First-principles data

Task: estimate the DD-r2SCAN result for a Si(Ga)-N(As) pair in ZB gallium arsenide (lowest-energy structure taken separately for each charge) (remark: the pair may not be bound).
Answer: P_min (q = +1, EF at VBM), lowest principal value of the elastic dipole tensor Pij (P > 0 for expansion) -15.8 eV, middle of the three eigenvalues of the elastic dipole P, charge state q = +1, Fermi level pinned at the VBM, P > 0 for expansion -14.0 eV and largest principal value of the elastic dipole tensor in charge state +1 with the Fermi level at the VBM (positive for lattice expansion) -14.0 eV

Task: estimate the r2SCAN ΔSCF result for an In atom (with a share of the trapped electrons; neighbours O at 2.08, 2.17, 2.29 and 2.38 Å; nearest metal Ga at 2.71 Å; 4.93 Å from the defect) at interstitial H (charge -1; as a hydroxyl; nearest metals Ga at 2.4 Å, Ga at 2.5 Å, In at 3.1 Å, Ga at 3.3 Å and Ga at 3.3 Å) in amorphous In-Ga-Zn oxide (In:Ga:Zn = 1:2:1) (remark: not checked against measurements; a learned potential made the glass; metals trap two of the electrons, and in HSE06 such forms are almost never as stable as charge +1; includes a lasting rearrangement of the glass; without the cell's charged background, about 0.2 eV higher per unit of positive charge).
Answer: core-electron binding energy shift ΔCEBE of In 3d from the In mean in the defect-free film -0.26 eV